Simulation summary

AgSn2BrCl4 (No. 12) was studied in r²SCAN+rVV10, where its electron effective mass along the b axis equals 0.43 m₀, its me* (6° from [001]) equals 0.51 m₀ and its effective mass of conduction electrons along a direction inclined 6° to the reciprocal lattice vector a* equals 1.3 m₀.